AuInPd in F-43m, #216 / rev-vdW-DF2 (remark: doubtful: the cell and its end members may not have kept one structure) / alloy formation enthalpy from the Fm-3m parent compounds AuIn₂ and AuPd₂: -217.0 meV/atom